Simulation summary

crystal  symmetry  case  theory  remark  result  expt.
URu2Si2  I4/mmm  -  OFR2  not the ground state  DOS within ~0.2 eV of E$_{F}$ 0.686 states/eV per atom; spin polarization near E$_{F}$ 29.84 %; maximum spin magnetic moment on a single atom 2.057 Bohr magnetons  ordered moment 0.03 μB (for U, low temperature ordered moment)
BeCN2  I-42d  -  HSE06+BSE  -  exciton binding energy (lowest direct state) 1.047 eV; optical gap (lowest bright exciton) 5.017 eV; refractive index at 589 nm including excitonic effects 1.981  -
BaPbTiSe$_{4}$ (barium lead titanium selenide)  P2$_{1}$/m, No. 11  -  LDA  doubtful: it includes the strain energy of another functional's geometry  E$_{form}$ -1.16 eV/atom  -
intermetallic Rh$_{8}$Ir  I4/mmm, No. 139  under an applied pressure of 4 GPa  PBEsol  -  computed E$_{gap}$ 0.00 eV  -
ordered W$_{0.5}$Mo$_{0.5}$IrNi$_{2}$  Amm2, No. 38  -  PET-OMat-S (machine-learned potential)  -  cell volume per atom 13.0 Å³/atom  -
Rb$_{2}$Ga$_{2}$As$_{2}$O  C2/m, No. 12  -  PBEsol+D3(BJ)  -  E$_{form}$ -0.87 eV/atom  -
CaAlNO  Pca2$_{1}$, No. 29  -  r²SCAN  -  cell volume per atom 13.2 Å³/atom  -
SiH$_{8}$  I$\bar{4}$m2, No. 119  under an applied pressure of 2 GPa  HSE06+D3  doubtful  CBM effective mass 0.67 mₑ  -